Ga8Te3Se5 (space group P3m1), Sb substituting for Se (site 5 of 5), 20% Sb | r2SCAN+D3(BJ) | lattice constant a 3.889 Å | lattice constant c 32.99 Å | mean distance from the doped site to its 3 nearest neighbours 2.694 Å | change in volume per atom 1.286 %